DFT results

Calculations on Fe2CrVO6 [#146] (start: HSE06) with DFT (HSE06) yield a HSE06 band gap before the G0W0 quasiparticle correction of 2.01 eV. Calculations on Na4NbO5 [#2] (start: HSE06) with DFT (HSE06) yield a HSE06 band gap before the G0W0 quasiparticle correction of 2.42 eV. With DFT (HSE06), we obtain for Fe3MoO6 [#146] a HSE06 band gap before the G0W0 quasiparticle correction of 1.58 eV.